Simulation summary

bond scission in CH₂CH* to give CH₂* and CH* on a β-Mo₂N(001) slab terminated by Mo and N atoms was studied in harmonic transition-state theory on optB88-vdW//rev-vdW-DF2 (remark: the same calculation in rev-vdW-DF2 missed its lab check on barriers), where its log10(k_1/s⁻¹), forward step, T = 200 °C equals 4.9, its log10(k_1/s⁻¹), forward step, T = 300 °C equals 6.3, its log10(k_1/s⁻¹), forward step, T = 400 °C equals 7.3 and its lg(k_rev/s⁻¹) at 300 °C, site-normalised, unit coverages equals 1.4.
Within harmonic transition-state theory on rev-vdW-DF2, the surface reaction CH₃CHCH_ads → CH₃CCH_ads + H_ads on IrAl(110), Al/Ir termination (remark: this method missed its lab check on barriers) is found to have a log10(k_1/s⁻¹), forward step, T = 200 °C of 9.0, a log10(k_1/s⁻¹), forward step, T = 300 °C of 9.8, a log10(k_1/s⁻¹), forward step, T = 400 °C of 10.3 and a lg(k_rev/s⁻¹) at 300 °C, site-normalised, unit coverages of 3.0.
Within harmonic transition-state theory on optB88-vdW//rev-vdW-DF2, *Mo(C₂H₅)Br₃ → *Mo(C₂H₄)Br₃ + *H over Mo(110) (remark: the same calculation in rev-vdW-DF2 missed its lab check on barriers) is found to have a log10(k_1/s⁻¹), forward step, T = 200 °C of 7.1, a log10(k_1/s⁻¹), forward step, T = 300 °C of 8.1, a log10(k_1/s⁻¹), forward step, T = 400 °C of 8.8 and a lg(k_rev/s⁻¹) at 300 °C, site-normalised, unit coverages of 1.1.
Within harmonic transition-state theory on RPBE//rev-vdW-DF2, Al(CH₃)ClF* → Al(CH₃)F* + Cl* on the Al-terminated Al₃Ti(110) surface is found to have a log10(k_1/s⁻¹), forward step, T = 200 °C of 10.4, a log10(k_1/s⁻¹), forward step, T = 300 °C of 10.8, a log10(k_1/s⁻¹), forward step, T = 400 °C of 11.1, a lg(k_rev/s⁻¹) at 300 °C, site-normalised, unit coverages of 12.0 and a log10 of the reactive sticking probability at 300 °C of 0.0.